With DFT (r2SCAN), we obtain for Mo3Ru3AgAl in Pmm2 (+3% shear strain between [010] and [001]) a computed VBM–CBM gap of 0.00 eV. Calculations on ScAuGa in P-6m2, no. 187 with DFT (PBEsol) yield a formation energy from the elements of -0.78 eV per atom. With DFT (r2SCAN), we obtain for Sb2O2Se in Immm, no. 71 (under 0.5 GPa) an average DOS within approximately ±0.2 eV of the Fermi level of 0.048 states/eV per atom. With DFT (PBEsol), we obtain for Sc4PtAu2Ga in R-3m, no. 166 (remark: without LO-TO splitting) a highest phonon wavenumber at q = 0 (without LO–TO splitting) of 235 cm⁻¹.